First-principles data

Compound & Symmetry & System & Theory & Result \\
\hline
GaAl4As2Sb3 & Cm & (010) surface, 4.2 Å film & MACE-MPA-0 (machine-learned potential) & surface energy per unit area 0.48 J/m² \\
(010) orthorhombic Cu$_2$GeS$_3$ surface & Imm2 & thickness t = 22.1 Å & hybrid DFT (HSE06) & E$_{vac}$ − E$_{CBM}$ 4.61 eV \\
orthorhombic MoCoGe & Pnma & - & DFT (r2SCAN) & heat of formation -0.06 eV atom⁻¹ \\
(100) monoclinic SrZn$_2$Sn$_2$ surface & P2$_1$/m & thickness t = 14.0 Å & HSEsol & theoretical VBM–CBM gap 0.00 eV \\